compound; case; theory; remark; length of the new Si-O bond in the product [Å]; length of the new H-O bond in the product [Å]
amorphous SiO2 with 4.1×10¹⁴ OH/cm²; "reaction O-H* + O-SiHMe2* → (O)2SiMe2* + H2 (later ligand exchange; following O-H* + SiH2Me2 → O-SiHMe2* + H2; the grafted Si is bonded to one O of the surface), 1.45 nm² surface cell"; r²SCAN+rVV10; one patch of a glass that a learned potential made; 1.68; 0.97